{"compound": "rhombohedral SrHgO₂", "space_group": "R3̄m", "system": "temperature: 300", "method": "Boltzmann equation in PET-MAD, on a structure that the potential relaxed and DFT didn't", "direction-averaged lattice thermal conductivity at 300 K from the phonon BTE with a machine-learning interatomic potential [W m⁻¹ K⁻¹]": 12.53, "κL along the highest-κL direction (BTE, MLIP, 300 K) [W m⁻¹ K⁻¹]": 18.23, "smallest principal value of the MLIP-based BTE lattice thermal conductivity tensor at 300 K [W m⁻¹ K⁻¹]": 9.67, "κph anisotropy ratio (max/min, 300 K, MLFF + BTE)": 1.89, "mean phonon thermal conductivity κph at 300 K for isotopically pure material (Boltzmann transport, machine-learned force field) [W m⁻¹ K⁻¹]": 12.64, "average phonon linewidth-to-frequency ratio at 300 K from the Boltzmann transport equation with a machine-learned interatomic potential [%]": 2.0}